First-principles data

dried non-crystalline SiO2 featuring exposed, strained Si sites and free OH groups at an areal density of 1.4 nm⁻², tricarbonyl(trimethylenemethane)ruthenium adsorbed on a full inhibitor layer of aniline (bound by aniline → C6H6N* + H*; 1.4 per nm²), less one molecule per cell,, lateral cell area: 1.45 nm² | transition-state theory on HSE06-D3(BJ)//r2SCAN+rVV10 (remark: not checked against measurements; one patch of a glass that a learned potential made; the slab has a lower form; with estimated vibrations) | Arrhenius activation energy of molecular desorption (250 °C): 0.62 eV | log10 of the rate constant of molecular desorption in s⁻¹ (150 °C): 10.2 | log10 of the rate constant of molecular desorption in s⁻¹ (250 °C): 11.6 | log10 of the rate constant of molecular desorption in s⁻¹ (350 °C): 12.5
non-crystalline Si3N4 with 4.3 surface NH2 and 4.3 surface NH per square nanometer, H2 adsorbed on a full inhibitor layer of benzotriazole (bound by benzotriazole + NH2* → C6H4N3* + NH3; 3.4 per nm²), lateral cell area: 1.16 nm² | transition-state theory on ωB97M-V//r2SCAN+rVV10 (remark: r2SCAN+rVV10 missed its lab check on layers' densities and losses; one patch of a glass that a learned potential made; the slab has a lower form) | Arrhenius activation energy of molecular desorption (250 °C): 0.08 eV | log10 of the rate constant of molecular desorption in s⁻¹ (150 °C): 12.0 | log10 of the rate constant of molecular desorption in s⁻¹ (250 °C): 12.1 | log10 of the rate constant of molecular desorption in s⁻¹ (350 °C): 12.2 | log10 of the rate constant of molecular desorption in s⁻¹ (450 °C): 12.3